Within DD-PBE0 on HSE06 geometries, a substitutional lithium atom in diamond (C) (charge q = +1, electron spin 1, symmetry ≈ C_3v) (remark: such values missed their lab check; may be spin-contaminated; not corrected for spin contamination) is found to have a zero-field splitting D (spin-spin part only) of 5696 MHz and a size of the zero-field splitting E (spin-spin part only) of 0.00 MHz.